{"formula": "Rh (rhodium metal)", "sg": "Fm-3m", "case": "cleavage fracture on a (111) plane decorated with Pb_Rh substitutional defects, Pb areal density 4.0 nm⁻², i.e. 1 per 4 in-plane primitive cells, uncharged cell, interlayer spacing 2.19 Å at the cut", "xc": "PBEsol on rescaled r²SCAN geometries", "remark": "the same calculation in r2SCAN missed its lab check; may be of another magnetic state", "E_seg per Pb atom (bulk → relaxed cleavage surface, negative values weaken cohesion) [eV]": -2.33, "relative change in relaxed cleavage energy compared with the pristine crystal [%]": -30.7}